{"compound": "tetragonal Au1 Cu1 Ge1 S4 Zn1", "space_group": "I-4, tetragonal", "method": "r2SCAN", "cell volume per atom [Å^3/atom]": 20}
{"compound": "rhombohedral Bi2 Ge1 Te4", "space_group": "R-3m, rhombohedral", "measured": "band gap = 0.18 eV", "method": "r2SCAN+SOC", "computed bandgap [eV]": 0.0}
{"compound": "cubic Mn4 Nb1 Ti1", "space_group": "F-43m, cubic", "method": "LDA", "density of states within about 0.2 eV of the Fermi energy [states/eV per atom]": 1.666, "largest on-site spin moment [μB]": 0.000}
{"compound": "tetragonal Cd1 Se1", "space_group": "P42/mnm, tetragonal", "system": "sheared by +3.6% between the [110] and [001] axes", "method": "r2SCAN", "strain energy [meV atom⁻¹]": 1.396, "tangential stress [GPa]": 0.410}
{"compound": "tetragonal As1 Br2 Ca1 Cl1 Pb2", "space_group": "P4/mmm, tetragonal", "method": "HSE06", "computed bandgap [eV]": 0.0}
{"compound": "rhombohedral Al5 As3 In2 P4", "space_group": "R3m, rhombohedral", "method": "r2SCAN", "electron band mass [mₑ]": 0.35}
{"compound": "tetragonal Cd1 Nb1 Ni6", "space_group": "P4/mmm, tetragonal", "method": "LDA", "cell volume per atom [Å^3/atom]": 12}
{"compound": "monoclinic ordered In0.4Sc0.6N", "space_group": "C2/m, monoclinic", "method": "r2SCAN", "heat of formation [eV/atom]": -1.3}